Crystal & Symmetry & Functional & Remark & Hole effective mass m$_{h}$* harmonically averaged over directions [m_0] \\
\hline
SrYCuS3 & P21/m & r2SCAN+D3(BJ) & doubtful & 1.153 \\